Calculated properties

H replacing one Si atom at a depth of 0.6 Å in Ni-terminated δ-Ni2Si(100), b < a < c, H sits off-centre in its vacancy, formation of the vacancy included by rev-vdW-DF2 (remark: this method missed its lab check on pure metals) → segregation energy (from the like site 3.5 Å deep, negative if this site is favored) 0.12 eV
Ru (P63/mmc), Te on Ru's site at the coherent twin boundary on (10-11) by RPBE on r2SCAN geometries (remark: not checked against measurements) → segregation energy (on the tighter site in the fault plane, negative if bound) -0.445 eV
Au (Fm-3m), Pb on Au's site at the coherent twin boundary on (111) by PBEsol on rescaled r2SCAN geometries (VASP) (remark: not checked against measurements) → segregation energy (on the site nearest the fault plane, negative if bound) -0.075 eV
Ge (P6_3/mmc), interstitial Li at the I3 (T2) stacking fault on (0001), net charge +1 e by PBEsol on rescaled r2SCAN geometries (VASP) (remark: not checked against measurements) → segregation energy (on the lowest site in or beside the fault, negative if bound) 0.028 eV
Pt (Fm-3m), Rh on Pt's site at the intrinsic stacking fault on (111) by PBEsol on r2SCAN geometries (remark: not checked against measurements; this method finds another magnetic state) → segregation energy (on the site nearest the fault plane, negative if bound) 0.020 eV, segregation energy (on the lowest site near the fault, negative if bound) -0.015 eV
BP (F-43m), interstitial Li at the coherent twin boundary on (111), rotation-type twin, total supercell charge +1 by PBEsol on rescaled r2SCAN geometries (VASP) (remark: not checked against measurements; uncertain by about 0.005 eV from the potential step across the fault) → segregation energy (on the lowest site in the fault, negative if bound, from the side of the polar fault on which the guest's energy is lower) -0.002 eV
SiC (P6_3mc), interstitial H at the triple Shockley stacking fault (5,3) on (0001), 4H stacking, Zhdanov indices ordered towards the Si face, total charge +1 e by r2SCAN (VASP) (remark: not checked against measurements; a relaxation didn't converge; uncertain by about 0.01 eV from the potential step across the fault) → segregation energy (on the lowest site near the fault's middle, negative if bound, from the side of the polar fault on which the guest's energy is lower) 0.074 eV
HfN (Fm-3m), Cu on Hf's site at the coherent twin boundary through the cations on (111) by RPBE on r2SCAN geometries (remark: not checked against measurements; the reference site may not be converged; a lower structure may be missing) → segregation energy (on the site nearest the fault plane, negative if bound) 0.717 eV, segregation energy (on the lowest site near the fault, negative if bound) 0.089 eV
TiN (Fm-3m), Co on Ti's site at the coherent twin boundary through the cations on (111) by DFT-r2SCAN (remark: not checked against measurements) → segregation energy (on the site nearest the fault plane, negative if bound) 0.484 eV, segregation energy (on the lowest site near the fault, negative if bound) 0.055 eV, change in the fault energy per 1% of sites (estimated for a dilute random solution) 11.5 mJ/m²
CdSe (P6_3mc), Sb on Se's site at the I2 stacking fault on (0001), net charge -1 e by HSE06 on r2SCAN geometries (VASP) (remark: not checked against measurements; uncertain by about 0.01 eV from the potential step across the fault) → segregation energy (on the site nearest the fault plane, negative if bound, from the side of the polar fault on which the guest's energy is lower) 0.005 eV, segregation energy (on the lowest site near the fault, negative if bound, from the side of the polar fault on which the guest's energy is lower) -0.009 eV
H_Al defect in the topmost plane of the Al-terminated (100) surface of NiAl, H off-centre in the vacancy, vacancy formation energy included by rev-vdW-DF2 (remark: this method missed its lab check on pure metals; metastable, as the impurity lies lower away from the site) → segregation energy (from the like site 5.7 Å deep, negative if this site is favored) -1.82 eV
ZrN (Fm-3m), O on N's site at the coherent twin boundary through the cations on (111) by PBEsol on r2SCAN geometries (remark: not checked against measurements; the reference site may not be converged) → segregation energy (on the site nearest the fault plane, negative if bound) -0.044 eV